| Formula | Case | Functional | Remark | Adsorption energy (negative if bound) [eV] |
|---|---|---|---|---|
| WF6 on the clean C(100) (2×1) surface, dimers symmetric | 0.99 intact molecules per nm² | r²SCAN+rVV10 | this method missed its lab check; a lower magnetic state wasn't used; at best metastable, as a reacted form is lower in r2SCAN+rVV10 | -0.41 |